DFT results

Calculations on Ge(110):H with one H on every top-layer Ge atom, after uptake of 1.5 HCl per nm² (simulation cell with a 1.36 nm² cross-section parallel to the surface) with r2SCAN+rVV10 (remark: a rebuilt layer, which a real surface needn't reach) yield a mean Bader charge of added H bonded to 1 Ge of -0.30 e and an average H–Ge distance for added H with 1 bonded Ge neighbours of 1.521 angstrom.
With r2SCAN+rVV10, we obtain for bare ZrO₂(001) (monoclinic, rearranged, 5.6 HBr adsorbed per nm²) (simulation cell with a 1.07 nm² cross-section parallel to the surface) (remark: a rebuilt layer, which a real surface needn't reach) a mean Bader charge of added H bonded to 1 O of 0.62 e and an average H–O distance for added H with 1 bonded O neighbours of 0.971 angstrom.
Calculations on partially F-substituted Si(100)-(2×1):Br (one Br per dimer atom, 5.1 Br nm⁻² exchanged for F) (simulation cell with a 1.18 nm² cross-section parallel to the surface) with r2SCAN+rVV10 yield a mean Bader charge of added F bonded to 1 Si of -0.87 e and an average F–Si distance for added F with 1 bonded Si neighbours of 1.601 angstrom.
With r2SCAN+rVV10, we obtain for Cl-adsorbed RuAl(110) (θ = 12.0 Cl/nm², initially adsorbate-free surface) (simulation cell with a 1.00 nm² cross-section parallel to the surface) (remark: a rebuilt layer, which a real surface needn't reach; r2SCAN+rVV10's magnetism here may be an artefact) a mean q_Bader(Cl) for added Cl bonded to 1 Al and 1 Ru of -0.72 e, an avg. Cl–Ru bond length, added Cl coordinated by 1 Al and 1 Ru atoms of 2.526 angstrom and a mean Cl–Al distance for added Cl bonded to 1 Al and 1 Ru of 2.213 angstrom.
With r2SCAN+rVV10, we obtain for β-Si₃N₄(0001) with 6.0 OH and 6.0 NH per nm², after adsorbing 1.3 HF per nm² (simulation cell with a 1.50 nm² cross-section parallel to the surface) (remark: a rebuilt layer, which a real surface needn't reach; the starting surface has a lower form) a mean Bader charge of added F bonded to 1 Si of -0.89 e and an average F–Si distance for added F with 1 bonded Si neighbours of 1.608 angstrom.
Calculations on monolayer-H-terminated 4H-SiC(0001̄), one H per surface C atom, after adsorbing 4.1 HF per nm² (simulation cell with a 0.98 nm² cross-section parallel to the surface) with r2SCAN+rVV10 (remark: a rebuilt layer, which a real surface needn't reach; on the hexagonally stacked one of this polytype's two terraces) yield a mean Bader charge of added H bonded to 1 C of -0.02 e and an average H–C distance for added H with 1 bonded C neighbours of 1.084 angstrom.
Calculations on fluorinated α-Al2O3(0001), with 15.3 bridging F per nm², after adsorbing 4.4 HF per nm² (1.37 nm² cell) with r2SCAN+rVV10 (remark: a rebuilt layer, which a real surface needn't reach) yield a mean Bader charge of added F bonded to 2 Al of -0.89 e and an average F–Al distance for added F with 2 bonded Al neighbours of 1.822 angstrom.
With r2SCAN+rVV10, we obtain for fluorinated anatase TiO2(001), with 4.7 terminal F per nm², after adsorbing 3.1 HF per nm² (1.28 nm² cell) (remark: a rebuilt layer, which a real surface needn't reach) a mean Bader charge of added H bonded to 1 O of 0.64 e and an average H–O distance for added H with 1 bonded O neighbours of 0.975 angstrom.
Calculations on Br-adsorbed GaAs(110) (θ = 8.9 Br/nm², initially adsorbate-free surface) (simulation cell with a 1.35 nm² cross-section parallel to the surface) with r2SCAN+rVV10 (remark: a rebuilt layer, which a real surface needn't reach) yield a mean Bader charge of added Br bonded to 2 Ga of -0.51 e and an average Br–Ga distance for added Br with 2 bonded Ga neighbours of 2.518 angstrom.
Calculations on initially bare rutile SnO2(110), after replacing 2.3 O per nm² by 2 F each (1.29 nm² cell) with r2SCAN+rVV10 (remark: sensitive to the slab's thickness) yield a mean Bader charge of added F bonded to 2 Sn of -0.74 e and an average F–Sn distance for added F with 2 bonded Sn neighbours of 2.089 angstrom.
Calculations on fluorinated MgO(111), with 13.1 bridging F per nm², after adsorbing 1.1 HF per nm² (0.92 nm² cell) with r2SCAN+rVV10 yield a mean Bader charge of added F bonded to 1 H of -0.74 e and an average F–H distance for added F with 1 bonded H neighbours of 0.927 angstrom.
With r2SCAN+rVV10, we obtain for initially bare rutile GeO2(110), after replacing 0.9 O per nm² by S (1.07 nm² cell) (remark: sensitive to the slab's thickness) a mean Bader charge of added S bonded to 2 Ge of -0.77 e and an average S–Ge distance for added S with 2 bonded Ge neighbours of 2.218 angstrom.
With r2SCAN+rVV10, we obtain for reconstructed SrO-terminated tetragonal SrTiO₃(001) after hydroxylation, with bridging OH on two Sr and lattice OH, carrying 5.0 adsorbed HCl per nm² (simulation cell with a 1.21 nm² cross-section parallel to the surface) (remark: a rebuilt layer, which a real surface needn't reach) a mean Bader charge of added H bonded to 1 O of 0.60 e and an average H–O distance for added H with 1 bonded O neighbours of 0.970 angstrom.
With r2SCAN+rVV10, we obtain for α-quartz SiO₂(0001) with 9.7 F per nm², after replacing 1.4 O per nm² by 2 F each (simulation cell with a 1.44 nm² cross-section parallel to the surface) a mean Bader charge of added F bonded to 1 Si of -0.86 e and an average F–Si distance for added F with 1 bonded Si neighbours of 1.569 angstrom.
With r2SCAN+rVV10, we obtain for Br/Ag(111) with 6.9 Br atoms nm⁻² adsorbed on the originally clean surface (simulation cell with a 0.86 nm² cross-section parallel to the surface) (remark: a rebuilt layer, which a real surface needn't reach) a mean Bader charge of added Br bonded to 3 Ag of -0.43 e and an average Br–Ag distance for added Br with 3 bonded Ag neighbours of 2.754 angstrom.
Calculations on H-adsorbed ZrN(100) (θ = 14.3 H/nm², initially adsorbate-free surface) (simulation cell with a 0.84 nm² cross-section parallel to the surface) with r2SCAN+rVV10 (remark: a rebuilt layer, which a real surface needn't reach) yield a mean Bader charge of added H bonded to 2 Zr of -0.56 e and an average H–Zr distance for added H with 2 bonded Zr neighbours of 2.087 angstrom.